compound; symmetry; method; remark; energy of mixing from La3Ag2NiSn3 and La3Ag2NiGa3 in the P-62m structure [meV/atom]
orthorhombic SnGa2NiAg2La3; Amm2; BEEF-vdW; doubtful; 0.057